DFT results

Task: estimate the HSE06 result for a (110)-oriented CaYIr surface [F-43m, #216] (11.9 Å thin film) (remark: doubtful: it includes the strain energy of another functional's geometry).
Answer: specific surface energy 0.89 J/m²